| formula | system | functional | remark | E_slab+ads − E_slab − E_ads,free [eV] |
|---|---|---|---|---|
| B2H6 adsorbed on hydroxylated α-Al2O3(0001), with 15.3 bridging OH per nm² | coverage 0.73 per nm², intact | rev-vdW-DF2//r2SCAN+rVV10 | not checked against measurements | -0.38 |